Relaxed structures from a DFT study of Co(CO)3(NO) adsorbed on Si-terminated CoSi2(111) precovered with 8.1 H per nm²

They can include metastable forms and reference structures, such as a clean host or a free molecule. Learned potentials proposed many of the starting structures, and made any amorphous part.

A slab (Co36H9Si72), relaxed in rev-vdW-DF2 with the first 54 atoms held:
117
Lattice="11.3475 0 0 -5.6737 9.8272 0 0 0 25" pbc="T T F"
Si 0 2.184 6
Si 3.783 2.184 6
Si 7.565 2.184 6
Si -1.891 5.46 6
Si 1.891 5.46 6
Si 5.674 5.46 6
Si -3.782 8.735 6
Si 0 8.735 6
Si 3.783 8.735 6
Co 1.891 1.092 6.772
Co 5.674 1.092 6.772
Co 9.456 1.092 6.772
Co 0 4.368 6.772
Co 3.783 4.368 6.772
Co 7.565 4.368 6.772
Co -1.891 7.643 6.772
Co 1.891 7.643 6.772
Co 5.674 7.643 6.772
Si 0 0 7.544
Si 3.783 0 7.544
Si 7.565 0 7.544
Si -1.891 3.276 7.544
Si 1.891 3.276 7.544
Si 5.674 3.276 7.544
Si -3.783 6.552 7.544
Si 0 6.552 7.544
Si 3.783 6.552 7.544
Si 1.891 1.092 9.088
Si 5.674 1.092 9.088
Si 9.456 1.092 9.088
Si 0 4.368 9.088
Si 3.783 4.368 9.088
Si 7.565 4.368 9.088
Si -1.891 7.643 9.088
Si 1.891 7.643 9.088
Si 5.674 7.643 9.088
Co 0 0 9.861
Co 3.783 0 9.861
Co 7.565 0 9.861
Co -1.891 3.276 9.861
Co 1.891 3.276 9.861
Co 5.674 3.276 9.861
Co -3.783 6.552 9.861
Co 0 6.552 9.861
Co 3.783 6.552 9.861
Si 0 2.184 10.633
Si 3.783 2.184 10.633
Si 7.565 2.184 10.633
Si -1.891 5.46 10.633
Si 1.891 5.46 10.633
Si 5.674 5.46 10.633
Si -3.782 8.735 10.633
Si 0 8.735 10.633
Si 3.783 8.735 10.633
Si 3.769 0.008 12.16
Si 7.551 0.008 12.168
Si 11.334 0.008 12.168
Si 1.878 3.283 12.168
Si 5.66 3.284 12.168
Si 9.443 3.284 12.16
Si -0.013 6.559 12.168
Si 3.769 6.559 12.16
Si 7.551 6.559 12.168
Co -0.009 2.189 12.965
Co 3.77 2.196 12.966
Co 7.548 2.189 12.966
Co -1.904 5.472 12.966
Co 1.874 5.464 12.966
Co 5.664 5.465 12.965
Co -3.8 8.74 12.966
Co -0.009 8.741 12.965
Co 3.77 8.748 12.966
Si 1.88 1.098 13.711
Si 5.655 1.098 13.711
Si 9.442 1.105 13.711
Si -0.019 4.373 13.711
Si 3.768 4.381 13.711
Si 7.554 4.374 13.711
Si 1.88 7.65 13.711
Si 5.655 7.649 13.711
Si -1.906 7.657 13.711
Si 0.004 2.181 15.224
Si 3.76 2.227 15.224
Si 7.516 2.182 15.223
Si -1.914 5.503 15.224
Si 1.842 5.457 15.224
Si 5.678 5.457 15.224
Si -3.832 8.733 15.223
Si 0.004 8.733 15.224
Si 3.76 8.779 15.223
Co 1.875 1.101 16.136
Co 5.643 1.101 16.134
Co 9.432 1.113 16.134
Co -0.031 4.377 16.134
Co 3.759 4.389 16.134
Co 7.549 4.377 16.136
Co -1.915 7.665 16.134
Co 1.875 7.653 16.136
Co 5.643 7.653 16.134
Si 3.76 0.013 16.612
Si 7.543 0.012 16.619
Si 11.325 0.013 16.619
Si 1.869 3.288 16.619
Si 5.652 3.288 16.619
Si 9.434 3.288 16.612
Si -0.022 6.564 16.619
Si 3.76 6.564 16.612
Si 7.543 6.564 16.619
H 2.54 0.718 17.549
H 4.98 0.72 17.549
H 9.431 1.879 17.549
H -0.694 3.995 17.549
H 8.213 3.993 17.549
H 3.757 5.154 17.549
H 2.54 7.269 17.549
H 4.98 7.271 17.549
H -1.916 8.43 17.549

A slab (Co36H9Si72), relaxed in rev-vdW-DF2 with the first 54 atoms held:
117
Lattice="11.3475 0 0 -5.6737 9.8272 0 0 0 25" pbc="T T F"
Si 0 2.184 6
Si 3.783 2.184 6
Si 7.565 2.184 6
Si -1.891 5.46 6
Si 1.891 5.46 6
Si 5.674 5.46 6
Si -3.782 8.735 6
Si 0 8.735 6
Si 3.783 8.735 6
Co 1.891 1.092 6.772
Co 5.674 1.092 6.772
Co 9.456 1.092 6.772
Co 0 4.368 6.772
Co 3.783 4.368 6.772
Co 7.565 4.368 6.772
Co -1.891 7.643 6.772
Co 1.891 7.643 6.772
Co 5.674 7.643 6.772
Si 0 0 7.544
Si 3.783 0 7.544
Si 7.565 0 7.544
Si -1.891 3.276 7.544
Si 1.891 3.276 7.544
Si 5.674 3.276 7.544
Si -3.783 6.552 7.544
Si 0 6.552 7.544
Si 3.783 6.552 7.544
Si 1.891 1.092 9.088
Si 5.674 1.092 9.088
Si 9.456 1.092 9.088
Si 0 4.368 9.088
Si 3.783 4.368 9.088
Si 7.565 4.368 9.088
Si -1.891 7.643 9.088
Si 1.891 7.643 9.088
Si 5.674 7.643 9.088
Co 0 0 9.861
Co 3.783 0 9.861
Co 7.565 0 9.861
Co -1.891 3.276 9.861
Co 1.891 3.276 9.861
Co 5.674 3.276 9.861
Co -3.783 6.552 9.861
Co 0 6.552 9.861
Co 3.783 6.552 9.861
Si 0 2.184 10.633
Si 3.783 2.184 10.633
Si 7.565 2.184 10.633
Si -1.891 5.46 10.633
Si 1.891 5.46 10.633
Si 5.674 5.46 10.633
Si -3.782 8.735 10.633
Si 0 8.735 10.633
Si 3.783 8.735 10.633
Si 3.768 0.011 12.159
Si 7.55 0.006 12.169
Si 11.335 0.009 12.168
Si 1.879 3.285 12.167
Si 5.656 3.283 12.168
Si 9.443 3.284 12.161
Si -0.012 6.561 12.167
Si 3.768 6.559 12.162
Si 7.55 6.562 12.165
Co -0.008 2.191 12.966
Co 3.767 2.198 12.973
Co 7.545 2.188 12.959
Co -1.902 5.474 12.962
Co 1.876 5.466 12.97
Co 5.663 5.465 12.961
Co -3.797 8.745 12.964
Co -0.012 8.742 12.966
Co 3.77 8.745 12.969
Si 1.879 1.1 13.718
Si 5.654 1.099 13.713
Si 9.44 1.107 13.706
Si -0.016 4.375 13.713
Si 3.766 4.383 13.718
Si 7.553 4.374 13.704
Si 5.658 7.649 13.707
Si -1.908 7.658 13.712
Si 1.877 7.65 13.716
Si 0.004 2.183 15.225
Si 3.75 2.228 15.231
Si 7.509 2.184 15.216
Si -1.898 5.494 15.211
Si 1.854 5.467 15.236
Si 5.676 5.454 15.219
Si -3.828 8.739 15.221
Si -0.01 8.733 15.224
Si 3.759 8.777 15.232
Co 5.635 1.102 16.134
Co 9.424 1.123 16.116
Co -0.025 4.379 16.137
Co 7.55 4.381 16.117
Co -1.93 7.656 16.144
Co 1.852 7.66 16.141
Co 5.621 7.651 16.12
Co 1.864 1.098 16.157
Co 3.757 4.387 16.152
Si 3.755 0.009 16.614
Si 7.54 0.018 16.617
Si 11.301 0.009 16.616
Si 1.867 3.288 16.636
Si 5.653 3.292 16.618
Si 9.431 3.294 16.6
Si -0.033 6.564 16.625
Si 3.757 6.585 16.613
Si 7.533 6.557 16.606
H 9.42 1.879 17.537
H -0.695 3.992 17.547
H 8.21 4.014 17.536
H 6.241 7.227 17.539
H 2.553 0.727 17.565
H 4.983 0.713 17.551
H 3.747 5.181 17.56
H 2.522 7.278 17.555
H -1.926 8.415 17.555

A slab (Co36H9Si72), relaxed in rev-vdW-DF2 with the first 54 atoms held:
117
Lattice="11.3475 0 0 -5.6737 9.8272 0 0 0 25" pbc="T T F"
Si 0 2.184 6
Si 3.783 2.184 6
Si 7.565 2.184 6
Si -1.891 5.46 6
Si 1.891 5.46 6
Si 5.674 5.46 6
Si -3.782 8.735 6
Si 0 8.735 6
Si 3.783 8.735 6
Co 1.891 1.092 6.772
Co 5.674 1.092 6.772
Co 9.456 1.092 6.772
Co 0 4.368 6.772
Co 3.783 4.368 6.772
Co 7.565 4.368 6.772
Co -1.891 7.643 6.772
Co 1.891 7.643 6.772
Co 5.674 7.643 6.772
Si 0 0 7.544
Si 3.783 0 7.544
Si 7.565 0 7.544
Si -1.891 3.276 7.544
Si 1.891 3.276 7.544
Si 5.674 3.276 7.544
Si -3.783 6.552 7.544
Si 0 6.552 7.544
Si 3.783 6.552 7.544
Si 1.891 1.092 9.088
Si 5.674 1.092 9.088
Si 9.456 1.092 9.088
Si 0 4.368 9.088
Si 3.783 4.368 9.088
Si 7.565 4.368 9.088
Si -1.891 7.643 9.088
Si 1.891 7.643 9.088
Si 5.674 7.643 9.088
Co 0 0 9.861
Co 3.783 0 9.861
Co 7.565 0 9.861
Co -1.891 3.276 9.861
Co 1.891 3.276 9.861
Co 5.674 3.276 9.861
Co -3.783 6.552 9.861
Co 0 6.552 9.861
Co 3.783 6.552 9.861
Si 0 2.184 10.633
Si 3.783 2.184 10.633
Si 7.565 2.184 10.633
Si -1.891 5.46 10.633
Si 1.891 5.46 10.633
Si 5.674 5.46 10.633
Si -3.782 8.735 10.633
Si 0 8.735 10.633
Si 3.783 8.735 10.633
Si 3.772 0.006 12.174
Si 7.562 0.005 12.182
Si 11.343 0.003 12.179
Si 1.893 3.28 12.176
Si 5.658 3.284 12.159
Si 9.45 3.278 12.18
Si 3.778 6.547 12.174
Si -0.009 6.556 12.173
Si 7.553 6.556 12.165
Co 7.55 2.191 12.948
Co -1.912 5.461 12.947
Co 0.005 2.192 12.959
Co 3.775 2.186 12.962
Co 1.891 5.458 12.957
Co 5.672 5.467 12.957
Co -3.787 8.729 12.955
Co -0.004 8.748 12.957
Co 3.778 8.729 12.957
Si 1.881 1.093 13.714
Si 5.658 1.105 13.726
Si 9.455 1.101 13.698
Si -0.008 4.375 13.704
Si 3.777 4.368 13.713
Si 7.549 4.369 13.719
Si -1.897 7.647 13.715
Si 1.883 7.638 13.718
Si 5.666 7.65 13.721
Si 3.719 2.198 15.232
Si 7.547 2.193 15.212
Si -1.929 5.443 15.203
Si 1.9 5.418 15.238
Si 5.661 5.491 15.214
Si -3.791 8.733 15.225
Si 3.753 8.74 15.24
Si 0.002 8.776 15.214
Si 0.021 2.23 15.269
Co 9.425 1.116 16.021
Co 1.86 1.071 16.078
Co 5.638 1.107 16.145
Co -0.042 4.42 16.056
Co 3.792 4.382 16.091
Co 1.856 7.644 16.108
Co -1.905 7.652 16.108
Co 5.646 7.664 16.14
Co 7.537 4.392 16.15
Si 3.746 0.002 16.606
Si 7.583 0.026 16.642
Si 11.269 0.047 16.634
Si 5.651 3.289 16.611
Si 9.446 3.256 16.619
Si -3.793 6.576 16.612
Si -0.028 6.558 16.586
Si 3.751 6.573 16.605
Si 1.834 3.281 16.811
H 2.482 0.717 17.528
H 4.391 3.996 17.531
H -0.041 5.109 17.506
H -1.263 7.27 17.527
H 1.203 7.277 17.532
H 5.626 1.861 17.559
H 6.87 4.018 17.559
H 6.326 7.325 17.559
H 1.835 3.277 18.316

A slab (Co36H9Si72), relaxed in rev-vdW-DF2 with the first 54 atoms held:
117
Lattice="11.3475 0 0 -5.6737 9.8272 0 0 0 25" pbc="T T F"
Si 0 2.184 6
Si 3.783 2.184 6
Si 7.565 2.184 6
Si -1.891 5.46 6
Si 1.891 5.46 6
Si 5.674 5.46 6
Si -3.782 8.735 6
Si 0 8.735 6
Si 3.783 8.735 6
Co 1.891 1.092 6.772
Co 5.674 1.092 6.772
Co 9.456 1.092 6.772
Co 0 4.368 6.772
Co 3.783 4.368 6.772
Co 7.565 4.368 6.772
Co -1.891 7.643 6.772
Co 1.891 7.643 6.772
Co 5.674 7.643 6.772
Si 0 0 7.544
Si 3.783 0 7.544
Si 7.565 0 7.544
Si -1.891 3.276 7.544
Si 1.891 3.276 7.544
Si 5.674 3.276 7.544
Si -3.783 6.552 7.544
Si 0 6.552 7.544
Si 3.783 6.552 7.544
Si 1.891 1.092 9.088
Si 5.674 1.092 9.088
Si 9.456 1.092 9.088
Si 0 4.368 9.088
Si 3.783 4.368 9.088
Si 7.565 4.368 9.088
Si -1.891 7.643 9.088
Si 1.891 7.643 9.088
Si 5.674 7.643 9.088
Co 0 0 9.861
Co 3.783 0 9.861
Co 7.565 0 9.861
Co -1.891 3.276 9.861
Co 1.891 3.276 9.861
Co 5.674 3.276 9.861
Co -3.783 6.552 9.861
Co 0 6.552 9.861
Co 3.783 6.552 9.861
Si 0 2.184 10.633
Si 3.783 2.184 10.633
Si 7.565 2.184 10.633
Si -1.891 5.46 10.633
Si 1.891 5.46 10.633
Si 5.674 5.46 10.633
Si -3.782 8.735 10.633
Si 0 8.735 10.633
Si 3.783 8.735 10.633
Si 3.764 0.015 12.165
Si 7.553 0.011 12.169
Si 11.333 0.009 12.165
Si 1.877 3.283 12.168
Si 5.654 3.287 12.157
Si 9.441 3.28 12.169
Si -0.014 6.56 12.163
Si 3.77 6.56 12.168
Si 7.543 6.56 12.165
Co -0.014 2.192 12.974
Co 3.764 2.195 12.971
Co 7.55 2.193 12.966
Co -1.914 5.462 12.954
Co 1.882 5.465 12.966
Co 5.655 5.47 12.971
Co -3.796 8.743 12.961
Co 3.768 8.743 12.974
Co -0.014 8.753 12.954
Si 1.872 1.098 13.717
Si 5.655 1.108 13.712
Si 9.44 1.101 13.719
Si -0.016 4.379 13.709
Si 3.768 4.376 13.723
Si 7.542 4.376 13.712
Si -1.905 7.651 13.697
Si 1.873 7.652 13.709
Si 5.658 7.657 13.717
Si -0.025 2.207 15.248
Si 3.73 2.195 15.228
Si 7.545 2.195 15.222
Si -1.933 5.452 15.203
Si 1.892 5.459 15.226
Si 5.637 5.5 15.228
Si -3.78 8.734 15.219
Si 3.75 8.746 15.248
Si -0.014 8.775 15.203
Co 1.838 1.101 16.142
Co 5.628 1.114 16.143
Co 9.397 1.126 16.143
Co -0.033 4.394 16.119
Co 7.523 4.397 16.143
Co -1.908 7.653 16.1
Co 1.852 7.659 16.119
Co 5.639 7.684 16.142
Co 3.751 4.386 16.178
Si 3.75 0 16.607
Si 7.523 0.015 16.619
Si 11.297 0.029 16.635
Si 1.841 3.289 16.634
Si 5.646 3.292 16.617
Si 9.422 3.305 16.619
Si -3.799 6.58 16.607
Si -0.031 6.57 16.59
Si 3.746 6.589 16.634
H -0.036 5.156 17.534
H -1.269 7.284 17.523
H 1.191 7.28 17.534
H 2.5 0.687 17.555
H 10.051 0.749 17.561
H 5.641 1.863 17.555
H 4.441 3.988 17.579
H 6.881 4.01 17.555
H 6.329 7.319 17.555

A slab (C3Co37H9NO4Si72), relaxed in rev-vdW-DF2 with the first 54 atoms held:
126
Lattice="11.3475 0 0 -5.6737 9.8272 0 0 0 30" pbc="T T F"
Si 0 2.184 6
Si 3.783 2.184 6
Si 7.565 2.184 6
Si -1.891 5.46 6
Si 1.891 5.46 6
Si 5.674 5.46 6
Si -3.782 8.735 6
Si 0 8.735 6
Si 3.783 8.735 6
Co 1.891 1.092 6.772
Co 5.674 1.092 6.772
Co 9.456 1.092 6.772
Co 0 4.368 6.772
Co 3.783 4.368 6.772
Co 7.565 4.368 6.772
Co -1.891 7.643 6.772
Co 1.891 7.643 6.772
Co 5.674 7.643 6.772
Si 0 0 7.544
Si 3.783 0 7.544
Si 7.565 0 7.544
Si -1.891 3.276 7.544
Si 1.891 3.276 7.544
Si 5.674 3.276 7.544
Si -3.783 6.552 7.544
Si 0 6.552 7.544
Si 3.783 6.552 7.544
Si 1.891 1.092 9.088
Si 5.674 1.092 9.088
Si 9.456 1.092 9.088
Si 0 4.368 9.088
Si 3.783 4.368 9.088
Si 7.565 4.368 9.088
Si -1.891 7.643 9.088
Si 1.891 7.643 9.088
Si 5.674 7.643 9.088
Co 0 0 9.861
Co 3.783 0 9.861
Co 7.565 0 9.861
Co -1.891 3.276 9.861
Co 1.891 3.276 9.861
Co 5.674 3.276 9.861
Co -3.783 6.552 9.861
Co 0 6.552 9.861
Co 3.783 6.552 9.861
Si 0 2.184 10.633
Si 3.783 2.184 10.633
Si 7.565 2.184 10.633
Si -1.891 5.46 10.633
Si 1.891 5.46 10.633
Si 5.674 5.46 10.633
Si -3.782 8.735 10.633
Si 0 8.735 10.633
Si 3.783 8.735 10.633
Si 3.77 0.007 12.16
Si 7.552 0.006 12.169
Si 11.335 0.008 12.168
Si 1.878 3.283 12.169
Si 5.661 3.283 12.169
Si 9.444 3.284 12.161
Si -0.013 6.559 12.168
Si 3.769 6.559 12.161
Si 7.553 6.559 12.168
Co -0.009 2.189 12.966
Co 3.77 2.195 12.963
Co 7.549 2.188 12.963
Co -1.903 5.472 12.966
Co 1.873 5.464 12.965
Co 5.666 5.465 12.963
Co -3.799 8.74 12.966
Co -0.008 8.739 12.965
Co 3.771 8.747 12.966
Si 1.881 1.098 13.712
Si 5.655 1.097 13.709
Si 9.442 1.105 13.711
Si -0.019 4.373 13.713
Si 3.769 4.381 13.709
Si 7.555 4.374 13.709
Si 1.881 7.649 13.712
Si 5.656 7.649 13.711
Si -1.905 7.656 13.713
Si 0.004 2.181 15.225
Si 3.76 2.226 15.221
Si 7.517 2.181 15.22
Si -1.912 5.503 15.225
Si 1.842 5.458 15.224
Si 5.68 5.457 15.22
Si -3.829 8.734 15.225
Si 0.005 8.731 15.224
Si 3.762 8.777 15.224
Co 1.876 1.102 16.137
Co 5.644 1.101 16.128
Co 9.433 1.112 16.134
Co -0.031 4.377 16.137
Co 3.761 4.389 16.125
Co 7.549 4.375 16.128
Co -1.913 7.666 16.136
Co 1.878 7.651 16.135
Co 5.646 7.652 16.134
Si 3.762 0.014 16.613
Si 7.543 0.012 16.613
Si 11.326 0.012 16.621
Si 1.872 3.289 16.616
Si 5.652 3.288 16.616
Si 9.433 3.287 16.612
Si -0.02 6.565 16.628
Si 3.764 6.562 16.61
Si 7.545 6.562 16.617
H 4.983 0.726 17.547
H 8.204 3.983 17.545
H 3.77 5.15 17.542
H 2.542 0.72 17.553
H 9.429 1.876 17.551
H -0.694 3.993 17.553
H 2.544 7.27 17.551
H 4.983 7.269 17.55
H -1.913 8.431 17.553
O -2.683 5.784 19.707
O 2.151 4.805 19.832
O 0.812 9.258 19.845
N -1.616 6.103 20.035
C 1.272 5.498 20.093
C 0.464 8.193 20.104
Co -0.11 6.55 20.553
C 0.074 6.589 22.337
O 0.175 6.604 23.482

A slab (C3Co37H9NO4Si72), relaxed in rev-vdW-DF2 with the first 54 atoms held:
126
Lattice="11.3475 0 0 -5.6737 9.8272 0 0 0 30" pbc="T T F"
Si 0 2.184 6
Si 3.783 2.184 6
Si 7.565 2.184 6
Si -1.891 5.46 6
Si 1.891 5.46 6
Si 5.674 5.46 6
Si -3.782 8.735 6
Si 0 8.735 6
Si 3.783 8.735 6
Co 1.891 1.092 6.772
Co 5.674 1.092 6.772
Co 9.456 1.092 6.772
Co 0 4.368 6.772
Co 3.783 4.368 6.772
Co 7.565 4.368 6.772
Co -1.891 7.643 6.772
Co 1.891 7.643 6.772
Co 5.674 7.643 6.772
Si 0 0 7.544
Si 3.783 0 7.544
Si 7.565 0 7.544
Si -1.891 3.276 7.544
Si 1.891 3.276 7.544
Si 5.674 3.276 7.544
Si -3.783 6.552 7.544
Si 0 6.552 7.544
Si 3.783 6.552 7.544
Si 1.891 1.092 9.088
Si 5.674 1.092 9.088
Si 9.456 1.092 9.088
Si 0 4.368 9.088
Si 3.783 4.368 9.088
Si 7.565 4.368 9.088
Si -1.891 7.643 9.088
Si 1.891 7.643 9.088
Si 5.674 7.643 9.088
Co 0 0 9.861
Co 3.783 0 9.861
Co 7.565 0 9.861
Co -1.891 3.276 9.861
Co 1.891 3.276 9.861
Co 5.674 3.276 9.861
Co -3.783 6.552 9.861
Co 0 6.552 9.861
Co 3.783 6.552 9.861
Si 0 2.184 10.633
Si 3.783 2.184 10.633
Si 7.565 2.184 10.633
Si -1.891 5.46 10.633
Si 1.891 5.46 10.633
Si 5.674 5.46 10.633
Si -3.782 8.735 10.633
Si 0 8.735 10.633
Si 3.783 8.735 10.633
Si 3.769 0.008 12.16
Si 7.552 0.008 12.169
Si 11.334 0.009 12.168
Si 1.876 3.285 12.169
Si 5.66 3.284 12.169
Si 9.443 3.285 12.16
Si -0.014 6.56 12.168
Si 3.768 6.56 12.161
Si 7.552 6.561 12.169
Co -0.01 2.191 12.967
Co 3.768 2.197 12.963
Co 7.548 2.189 12.963
Co -1.904 5.474 12.966
Co 1.873 5.466 12.966
Co 5.664 5.467 12.963
Co -3.8 8.742 12.966
Co -0.009 8.741 12.965
Co 3.77 8.749 12.966
Si 1.879 1.1 13.712
Si 5.654 1.099 13.709
Si 9.441 1.106 13.711
Si -0.02 4.375 13.714
Si 3.767 4.383 13.709
Si 7.554 4.375 13.709
Si -1.906 7.658 13.712
Si 1.88 7.651 13.713
Si 5.655 7.651 13.711
Si 0.002 2.184 15.225
Si 3.758 2.23 15.221
Si 7.515 2.184 15.22
Si -1.914 5.505 15.225
Si 1.84 5.46 15.225
Si 5.678 5.459 15.221
Si -3.832 8.737 15.224
Si 0.003 8.733 15.224
Si 3.76 8.779 15.224
Co 1.873 1.105 16.137
Co 5.642 1.104 16.125
Co 9.431 1.115 16.134
Co -0.033 4.381 16.138
Co 3.758 4.392 16.127
Co 7.548 4.378 16.128
Co -1.915 7.669 16.133
Co 1.875 7.655 16.137
Co 5.644 7.655 16.134
Si 3.76 0.018 16.611
Si 7.541 0.016 16.613
Si 11.324 0.015 16.621
Si 1.869 3.292 16.618
Si 5.651 3.29 16.616
Si 9.431 3.29 16.613
Si -0.023 6.569 16.629
Si 3.762 6.565 16.612
Si 7.543 6.565 16.616
H 4.979 0.732 17.543
H 8.202 3.987 17.546
H 3.766 5.153 17.544
H 2.54 0.722 17.552
H 9.427 1.879 17.551
H -0.697 3.997 17.555
H 2.543 7.274 17.552
H 4.982 7.272 17.551
H -1.915 8.434 17.551
O -2.771 5.876 19.705
O 2.08 4.963 19.84
O 0.692 9.387 19.839
N -1.708 6.207 20.036
C 1.189 5.641 20.101
C 0.349 8.32 20.101
Co -0.209 6.675 20.556
C -0.034 6.734 22.34
O 0.055 6.766 23.485

A slab (C3Co37H9NO4Si72), relaxed in rev-vdW-DF2 with the first 54 atoms held:
126
Lattice="11.3475 0 0 -5.6737 9.8272 0 0 0 30" pbc="T T F"
Si 0 2.184 6
Si 3.783 2.184 6
Si 7.565 2.184 6
Si -1.891 5.46 6
Si 1.891 5.46 6
Si 5.674 5.46 6
Si -3.782 8.735 6
Si 0 8.735 6
Si 3.783 8.735 6
Co 1.891 1.092 6.772
Co 5.674 1.092 6.772
Co 9.456 1.092 6.772
Co 0 4.368 6.772
Co 3.783 4.368 6.772
Co 7.565 4.368 6.772
Co -1.891 7.643 6.772
Co 1.891 7.643 6.772
Co 5.674 7.643 6.772
Si 0 0 7.544
Si 3.783 0 7.544
Si 7.565 0 7.544
Si -1.891 3.276 7.544
Si 1.891 3.276 7.544
Si 5.674 3.276 7.544
Si -3.783 6.552 7.544
Si 0 6.552 7.544
Si 3.783 6.552 7.544
Si 1.891 1.092 9.088
Si 5.674 1.092 9.088
Si 9.456 1.092 9.088
Si 0 4.368 9.088
Si 3.783 4.368 9.088
Si 7.565 4.368 9.088
Si -1.891 7.643 9.088
Si 1.891 7.643 9.088
Si 5.674 7.643 9.088
Co 0 0 9.861
Co 3.783 0 9.861
Co 7.565 0 9.861
Co -1.891 3.276 9.861
Co 1.891 3.276 9.861
Co 5.674 3.276 9.861
Co -3.783 6.552 9.861
Co 0 6.552 9.861
Co 3.783 6.552 9.861
Si 0 2.184 10.633
Si 3.783 2.184 10.633
Si 7.565 2.184 10.633
Si -1.891 5.46 10.633
Si 1.891 5.46 10.633
Si 5.674 5.46 10.633
Si -3.782 8.735 10.633
Si 0 8.735 10.633
Si 3.783 8.735 10.633
Si 3.771 0.005 12.159
Si 7.55 0.005 12.168
Si 11.335 0.007 12.165
Si 1.878 3.285 12.168
Si 5.657 3.284 12.17
Si 9.443 3.285 12.162
Si -0.012 6.561 12.168
Si 3.767 6.56 12.163
Si 7.552 6.561 12.169
Co -0.008 2.192 12.963
Co 3.768 2.194 12.965
Co 7.545 2.187 12.956
Co -1.901 5.475 12.966
Co 1.875 5.466 12.97
Co 5.662 5.468 12.966
Co -3.795 8.742 12.966
Co -0.008 8.738 12.972
Co 3.769 8.748 12.963
Si 1.879 1.097 13.713
Si 5.654 1.099 13.711
Si 9.44 1.106 13.704
Si -0.017 4.378 13.715
Si 3.766 4.38 13.713
Si 7.555 4.374 13.704
Si 1.881 7.649 13.72
Si -1.905 7.658 13.718
Si 5.656 7.653 13.707
Si 0.002 2.202 15.213
Si 3.751 2.217 15.221
Si 7.514 2.176 15.213
Si -1.912 5.505 15.225
Si 1.855 5.466 15.237
Si 5.677 5.461 15.229
Si -3.825 8.738 15.223
Si -0.001 8.725 15.232
Si 3.756 8.779 15.22
Co 1.859 1.096 16.148
Co 5.638 1.097 16.127
Co 9.434 1.114 16.117
Co -0.029 4.384 16.14
Co 3.755 4.368 16.132
Co 7.552 4.367 16.109
Co 5.631 7.637 16.122
Co -1.922 7.662 16.157
Co 1.872 7.654 16.155
Si 3.754 0.016 16.618
Si 7.544 0.015 16.615
Si 11.313 0.011 16.61
Si 1.864 3.283 16.621
Si 5.654 3.286 16.611
Si 9.434 3.285 16.601
Si 7.528 6.546 16.615
Si -0.025 6.565 16.645
Si 3.778 6.551 16.615
H 4.978 0.736 17.547
H 9.442 1.867 17.538
H 8.197 3.978 17.53
H 3.769 5.133 17.549
H 5.57 8.383 17.541
H 2.522 0.723 17.559
H -0.7 3.998 17.55
H 2.563 7.252 17.564
H -1.9 8.442 17.568
O -2.789 5.791 19.709
O 2.075 4.835 19.834
O 0.68 9.268 19.853
N -1.718 6.1 20.033
C 1.185 5.514 20.093
C 0.345 8.199 20.109
Co -0.212 6.549 20.553
C -0.034 6.576 22.337
O 0.058 6.582 23.482

A slab (C3Co37H9NO4Si72), relaxed in rev-vdW-DF2 with the first 54 atoms held:
126
Lattice="11.3475 0 0 -5.6737 9.8272 0 0 0 30" pbc="T T F"
Si 0 2.184 6
Si 3.783 2.184 6
Si 7.565 2.184 6
Si -1.891 5.46 6
Si 1.891 5.46 6
Si 5.674 5.46 6
Si -3.782 8.735 6
Si 0 8.735 6
Si 3.783 8.735 6
Co 1.891 1.092 6.772
Co 5.674 1.092 6.772
Co 9.456 1.092 6.772
Co 0 4.368 6.772
Co 3.783 4.368 6.772
Co 7.565 4.368 6.772
Co -1.891 7.643 6.772
Co 1.891 7.643 6.772
Co 5.674 7.643 6.772
Si 0 0 7.544
Si 3.783 0 7.544
Si 7.565 0 7.544
Si -1.891 3.276 7.544
Si 1.891 3.276 7.544
Si 5.674 3.276 7.544
Si -3.783 6.552 7.544
Si 0 6.552 7.544
Si 3.783 6.552 7.544
Si 1.891 1.092 9.088
Si 5.674 1.092 9.088
Si 9.456 1.092 9.088
Si 0 4.368 9.088
Si 3.783 4.368 9.088
Si 7.565 4.368 9.088
Si -1.891 7.643 9.088
Si 1.891 7.643 9.088
Si 5.674 7.643 9.088
Co 0 0 9.861
Co 3.783 0 9.861
Co 7.565 0 9.861
Co -1.891 3.276 9.861
Co 1.891 3.276 9.861
Co 5.674 3.276 9.861
Co -3.783 6.552 9.861
Co 0 6.552 9.861
Co 3.783 6.552 9.861
Si 0 2.184 10.633
Si 3.783 2.184 10.633
Si 7.565 2.184 10.633
Si -1.891 5.46 10.633
Si 1.891 5.46 10.633
Si 5.674 5.46 10.633
Si -3.782 8.735 10.633
Si 0 8.735 10.633
Si 3.783 8.735 10.633
Si 3.775 0.005 12.176
Si 7.562 0.01 12.17
Si 11.337 0.009 12.176
Si 1.884 3.279 12.18
Si 5.666 3.279 12.181
Si 9.449 3.274 12.16
Si -0.011 6.553 12.169
Si 3.773 6.556 12.171
Si 7.558 6.555 12.178
Co -1.892 5.459 12.941
Co 0.005 8.732 12.935
Co -0.005 2.185 12.967
Co 3.776 2.189 12.972
Co 7.559 2.187 12.956
Co 1.869 5.462 12.953
Co 5.67 5.462 12.961
Co -3.8 8.745 12.956
Co 3.779 8.748 12.959
Si 1.889 1.101 13.734
Si 5.664 1.092 13.701
Si 9.439 1.105 13.727
Si -0.016 4.369 13.722
Si 3.771 4.376 13.71
Si 7.559 4.37 13.707
Si 1.887 7.648 13.712
Si 5.663 7.641 13.722
Si -1.9 7.652 13.688
Si -0.012 2.184 15.231
Si 7.499 2.199 15.226
Si 5.688 5.425 15.245
Si -1.907 5.495 15.203
Si 1.823 5.47 15.217
Si -3.821 8.745 15.232
Si 0.015 8.718 15.201
Si 3.777 8.771 15.215
Si 3.8 2.22 15.276
Co -1.91 7.67 16.024
Co 1.85 1.119 16.148
Co 5.636 1.071 16.051
Co 9.416 1.107 16.147
Co -0.036 4.385 16.149
Co 3.73 4.416 16.058
Co 7.572 4.379 16.074
Co 1.887 7.657 16.116
Co 5.644 7.651 16.125
Si 7.52 0.007 16.604
Si 11.32 0.011 16.635
Si 1.872 3.302 16.604
Si 9.422 3.294 16.613
Si -3.77 6.584 16.613
Si -0.052 6.604 16.642
Si 3.76 6.557 16.595
Si -1.909 9.805 16.625
Si 5.622 3.283 16.798
H 6.237 0.726 17.503
H 8.168 4.004 17.523
H 3.748 5.105 17.505
H 4.997 7.249 17.543
H 2.533 7.271 17.538
H 2.522 0.726 17.551
H 9.4 1.863 17.558
H -0.703 3.997 17.561
H 5.62 3.278 18.304
O -2.854 5.809 19.714
O 2.025 4.869 19.795
O 0.611 9.271 19.915
N -1.781 6.099 20.048
C 1.128 5.528 20.082
C 0.271 8.198 20.15
Co -0.275 6.54 20.571
C -0.091 6.553 22.355
O 0 6.556 23.5
